ZnCd4SeSTe3 (No. 8); DFT-PBEsol; formation energy -0.4 eV/atom
(11-20)-oriented Au5CuSn6 surface (No. 162), 7.4 Å film; optPBE-vdW (remark: doubtful); density of states within about 0.2 eV of the Fermi level 0.561 states/eV per atom
Hf10PtSb5 (No. 5), Va_Hf^0 defect (15-fold site), 32-atom cell; DFT-r2SCAN; density of states within about 0.4 eV of the Fermi level 0.647 states/eV per atom
Sc2SbSe (No. 62); HISS; density of states within about 0.4 eV of the Fermi level 0.358 states/eV per atom
YScGa (Pnma), (100) surface, 7.6 Å film; DFT-r2SCAN; surface energy 1.4 J/m2
HfCr2Al5 (No. 12), Ti_Hf defect, 1 in 4; vdW-DF2 (remark: doubtful: it includes the strain energy of another functional's geometry); substitution energy -1.7 eV
Ba2IrPdIn4 (No. 38); DFT-PBEsol; bulk modulus 50 GPa
NiAuAgIn2 (No. 156), Ag_i^0 defect, 30-atom cell; N12; density of states within about 0.4 eV of the Fermi level 0.484 states/eV per atom
InCrO2 (R-3m), Co substituting for Cr, 1 in 7; DFT-PBEsol (remark: doubtful: the moment doesn't fit the electron count, so bands are partly filled on this k-mesh); density of states within about 0.4 eV of the Fermi level 0.354 states/eV per atom; spin polarisation near the Fermi level 67.64 %; net spin moment of the cell 17.25 μB; largest spin moment on one atom 2.440 μB
Ir2CoAl, (11-20)-oriented film, about 8 Å thick, with Zn for the outermost Al; DFT-PBEsol; mean distance to the nearest neighbour 2.449 Å; height between the outermost atoms 6.975 Å; distance from a replaced site to the nearest atom of the rest of the film 2.524 Å
Yb3Pt4 (R-3), Au substituting for Pt (site 1 of 3), 1 in 16; DFT-HSE06 (remark: doubtful: it includes the strain energy of another functional's geometry); substitution energy 0.2 eV
GaAl2N3 (I-4m2), (100) surface, 6.3 Å film; DFT-PBEsol; electron affinity 3.6 eV
La6InSn2 (P-62m), (10-10) surface, 15.0 Å film; DFT-HSE06; work function 2.7 eV
SnPt2S2Se4 (No. 156), Va_S^0 defect (next to 3 Sn), 36-atom cell, from the pure elements; HSE06+D3(BJ) (remark: doubtful: it includes the strain energy of another functional's geometry); formation energy 2.2 eV
(100)-oriented Zn3Se2Te surface (No. 119), 8.2 Å film; N12; electron affinity 3.5 eV
BaCuBSe3 (No. 12); SevenNet-l3i5 (machine-learned potential); formation energy -0.8 eV/atom
Pb5SSe4 (No. 87), Ge_Pb defect (next to 2 S and 4 Se), 1 in 15; BEEF-vdW; calculated widest gap near the Fermi level 0.505 eV; calculated gap between filled and empty levels 0.505 eV
CrTi2ZrN4 (R3m); DFT-PBEsol; density of states within about 0.2 eV of the Fermi level 0.334 states/eV per atom; spin polarisation near the Fermi level -18.19 %; largest spin moment on one atom 1.946 μB
NbMo3Al4 (No. 107); SevenNet-l3i5 (machine-learned potential); volume 16 Å³/atom
H6AlO4Br (No. 15), Te_Br defect, 1 in 4; BEEF-vdW; net spin moment of the cell 1 μB; largest spin moment on one atom 0.447 μB
(110)-oriented In2Ti2O7 surface (No. 12), 10.4 Å film; DFT-r2SCAN; ionization energy 7.4 eV
TiMoCN (P-3m1), Nb substituting for Ti (next to 6 N), 1 in 8; PET-MAD-S 1.6 (machine-learned potential); substitution energy 1.5 eV
Nb6RuIn (No. 200); DFT-HSE06; density of states within about 0.4 eV of the Fermi level 0.574 states/eV per atom
LaFeAl11 (P-1), neutral Al interstitial, 26-atom cell; DFT-r2SCAN; density of states within about 0.4 eV of the Fermi level 0.429 states/eV per atom